compound  space group  system  theory  remark  result  expt.
TlPbCsCl6  P312, No. 149  -  PBEsol  doubtful  hole effective mass (harmonic mean over directions) 7.432 m₀  -
FeWO4Cl  P4/nmm  sheet, 1 layer  vdW-DF-cx  not the ground state  hole effective mass (harmonic mean over directions) 3.500 m₀; max. atomic spin moment m_s 3.916 μ_B  -
MoWSe2Te2  Cm, No. 8  freestanding sheet, 3 layers  rVV10  -  hole effective mass (harmonic mean over directions) 2.060 m₀  -
Zn6Cd6S9Te2Se  P31m, No. 157  -  r2SCAN  -  hole effective mass (harmonic mean over directions) 0.345 m₀; mixing enthalpy with respect to P3m1 Cd2Zn2S3Se and P3m1 Cd2Zn2S3Te -1.519 meV atom⁻¹  -
Y2Ba2TeSe3H2  Fmmm, No. 69  -  r2SCAN  -  hole effective mass (harmonic mean over directions) 0.375 m₀; mixing enthalpy with respect to P4/mmm BaYSe2H and P4/mmm BaYTe2H 14.23 meV atom⁻¹  -
HgCsBrI2  P21/m, No. 11  -  r2SCAN+D4  doubtful  hole effective mass (harmonic mean over directions) 1.999 m₀  -
AlGa3As3Sb  R3m, No. 160  -  mBEEF  doubtful: the gap is so narrow that the bands may be inverted  hole effective mass (harmonic mean over directions) 0.114 m₀  -
Ga2SiSe  I-42d, No. 122  -  LDA  -  hole effective mass (harmonic mean over directions) 0.146 m₀  -
Se2PtS6  C2/m, No. 12  -  AK13  doubtful  hole effective mass (harmonic mean over directions) 1.012 m₀  -
Bi6Se4S2Te3  P-1, No. 2  -  rev-vdW-DF2  -  hole effective mass (harmonic mean over directions) 0.262 m₀  -
InScY2Na4Se8  C2/m, No. 12  -  r2SCAN  -  hole effective mass (harmonic mean over directions) 0.432 m₀; mixing enthalpy with respect to P2/m Na2YScSe4 and P2/m Na2YInSe4 4.186 meV atom⁻¹  -
RaLi2GeSe4  I-42m, No. 121  -  MS0  -  hole effective mass (harmonic mean over directions) 0.878 m₀  -
AlAgSe2  Pna21, No. 33  -  r2SCAN  -  hole effective mass (harmonic mean over directions) 0.556 m₀  -
CrNaSe2  R3m, No. 160  -  r2SCAN  -  hole effective mass (harmonic mean over directions) 1.179 m₀; max. atomic spin moment m_s 3.088 μ_B  CrNaSe2 (R-3m): ordered moment = 2.36 μB (for Cr, powder neutron diffraction)
Tl3Sb2AsTe6  C2/m  -  r2SCAN  -  hole effective mass (harmonic mean over directions) 0.165 m₀; Hill shear modulus 20.20 GPa; Hill-averaged Young's modulus 50.53 GPa; mixing enthalpy with respect to R-3m TlAsTe2 and R-3m TlSbTe2 4.526 meV atom⁻¹; ν_VRH 0.251; longitudinal sound speed in the polycrystalline material 2.926 km/s  -
MoW2S4Te2  Cm, No. 8  freestanding sheet, 1 layer  r2SCAN+rVV10  -  hole effective mass (harmonic mean over directions) 5.554 m₀  -
IrBaSbO6  P312, No. 149  -  r2SCAN  -  hole effective mass (harmonic mean over directions) 1.711 m₀; max. atomic spin moment m_s 0.979 μ_B  -
K2AsPH2  P1  -  PBEsol  doubtful  hole effective mass (harmonic mean over directions) 1.997 m₀  -
Cu2SrBaO3  P-1, No. 2  -  PBEsol  doubtful  hole effective mass (harmonic mean over directions) 3.700 m₀  -
Sn2HgZnTl4S8  P2, No. 3  -  r2SCAN  -  hole effective mass (harmonic mean over directions) 0.887 m₀; mixing enthalpy with respect to C2 Tl2HgSnS4 and C2 Tl2ZnSnS4 14.00 meV atom⁻¹  -
FeNaFr2Cl6  Fm-3m, No. 225  -  PBEsol  doubtful  hole effective mass (harmonic mean over directions) 1.933 m₀  -
HgBe3Te4  P-43m, No. 215  -  HSE06  -  hole effective mass (harmonic mean over directions) 0.275 m₀; Hill shear modulus 30.76 GPa; Hill-averaged Young's modulus 77.82 GPa; C11 85.65 GPa; C12 39.96 GPa; C44 37.53 GPa  -
TeSe2  C2, No. 5  -  r2SCAN+D3(BJ)  doubtful  hole effective mass (harmonic mean over directions) 0.313 m₀  -
NiMn2O8  P-3, No. 147  -  rVV10  -  hole effective mass (harmonic mean over directions) 1.462 m₀; Hill shear modulus 22.21 GPa; Hill-averaged Young's modulus 52.21 GPa; C11 67.38 GPa; C12 -0.80 GPa; C13 18.36 GPa  -